DFT results

Crystal, Space group, Theory, PDOS(EF) of palladium 4d orbitals per eV per atom of Pd, PDOS(EF) of copper 3d orbitals per eV per atom of Cu, PDOS(EF) of silicon 3p orbitals per eV per atom of Si
Pd2CuSi4, R-3m, r2SCAN, 0.17, 0.11, 0.33